Calculated properties

formula & space group & theory & remark & result & lab value \\
\hline
Ni2MnGa & I4/mmm & r2SCAN meta-GGA & - & largest site-resolved magnetic moment 3.62 μB; magnetization 1.15 T; magnitude of the spin polarization at the Fermi level 2 %; energy of the lowest non-ferromagnetic order relative to the ferromagnetic state 59 meV per magnetic atom & Ni2MnGa (Heusler, Fm-3m): saturation magnetisation 0.603 T (290 K); Ni2MnGa (tetragonal martensite): ordered moment 2.83 μB (for Mn, extrapolated to 0 K by fit, polarised neutron scattering) \\
tetragonal Mg7NiO8 & P4/mmm & r²SCAN+U & - & largest site-resolved magnetic moment 1.66 μB; magnetization 0.00 T; energy of the lowest non-ferromagnetic order relative to the ferromagnetic state -94 meV per magnetic atom & - \\
triclinic Li5Cr2V3O10 & P-1 & r²SCAN+U & - & largest site-resolved magnetic moment 2.34 μB; magnetization 0.00 T; energy of the lowest non-ferromagnetic order relative to the ferromagnetic state -59 meV per magnetic atom & - \\
orthorhombic Tm3Fe2Ge3 & Cmcm & r2SCAN meta-GGA & 4f moments left out & largest site-resolved magnetic moment 2.55 μB; magnetization 0.00 T; magnitude of the spin polarization at the Fermi level 0.00 %; energy of the lowest non-ferromagnetic order relative to the ferromagnetic state -57 meV per magnetic atom & - \\
monoclinic Cr3O8 & C2/m & r²SCAN+U+rVV10 & - & largest site-resolved magnetic moment 1.63 μB; magnetization 0.00 T; energy of the lowest non-ferromagnetic order relative to the ferromagnetic state -2 meV per magnetic atom & - \\
ScCo & Pm-3m & r2SCAN meta-GGA & - & largest site-resolved magnetic moment 1.19 μB; magnetization 0.00 T; magnitude of the spin polarization at the Fermi level 0.00 % & - \\
MnCo5Ga2 & P4/mmm & r2SCAN meta-GGA & - & largest site-resolved magnetic moment 3.26 μB; magnetization 1.29 T; magnitude of the spin polarization at the Fermi level 4 %; energy of the lowest non-ferromagnetic order relative to the ferromagnetic state 103 meV per magnetic atom & - \\
Ba2Ni2I & R-3m & r2SCAN meta-GGA & the magnetic order is undecided & largest site-resolved magnetic moment 0.42 μB; magnetization 0.04 T; magnitude of the spin polarization at the Fermi level 22 %; energy of the lowest non-ferromagnetic order relative to the ferromagnetic state 0.0 meV per magnetic atom & - \\
trigonal TiNb2O6 & P321 & r2SCAN meta-GGA & - & largest site-resolved magnetic moment 0.57 μB; magnetization 0.23 T; magnitude of the spin polarization at the Fermi level 98 %; energy of the lowest non-ferromagnetic order relative to the ferromagnetic state 38 meV per magnetic atom & - \\
orthorhombic BaFeF4 & Cmc21 & r²SCAN+U & - & largest site-resolved magnetic moment 3.42 μB; magnetization 0.00 T; energy of the lowest non-ferromagnetic order relative to the ferromagnetic state -19 meV per magnetic atom & ordered moment 4.1 μB (for Fe, 4.2 K) \\
monoclinic MoOF3 & P21/c & r2SCAN meta-GGA & the magnetic order is undecided & largest site-resolved magnetic moment 0.41 μB; magnetization 0.17 T; energy of the lowest non-ferromagnetic order relative to the ferromagnetic state 0.0 meV per magnetic atom & - \\
triclinic MgV2TeO7 & P-1 & r2SCAN meta-GGA & the magnetic order is undecided & largest site-resolved magnetic moment 0.73 μB; magnetization 0.17 T; energy of the lowest non-ferromagnetic order relative to the ferromagnetic state 0.0 meV per magnetic atom & - \\